Calculated properties

| compound | symmetry | theory | bulk modulus B_0 [GPa] |
|---|---|---|---|
| Ga2In2SbP3 | No. 35 | MACE-MPA-0 (machine-learned potential) | 62 |
| BiSi2TaO8 | No. 119 | MACE-MPA-0 (machine-learned potential) | 192 |
| Zr3Ge3N8 | R-3m | PET-MAD-S 1.6 (machine-learned potential) | 211 |
| B2PN | No. 8 | SevenNet-0+D3(BJ) (machine-learned potential) | 150 |
| NbHfTa3C5 | No. 8 | MACE-MPA-0 (machine-learned potential) | 271 |
| NbTi2N3 | No. 139 | PET-OMat-S (machine-learned potential) | 273 |
| FeSeS | No. 31 | DFT (PBEsol) | 154 |
| K2MgZnF6 | Fm-3m | PET-MAD-S 1.6 (machine-learned potential) | 82 |
| ordered Hf0.25Zr0.75N | No. 221 | DFT (PBEsol) | 276 |
| BiRb2AsO6 | No. 225 | MACE-MPA-0 (machine-learned potential) | 60 |
| Bi3W6Hf6Sb | No. 146 | PET-OMAD-S (machine-learned potential) | 166 |
| ZrCrN2 | No. 123 | MACE-MPA-0 (machine-learned potential) | 218 |
| chalcopyrite magnesium germanium arsenide | - | DFT (PBEsol) | 57 |
| CrWCN | Pmm2 | MACE-MPA-0 (machine-learned potential) | 359 |
| Al3Mg5 | No. 38 | MEAM (force field) | 47 |
| TlNa3Te3 | No. 221 | DFT (PBE) | 21 |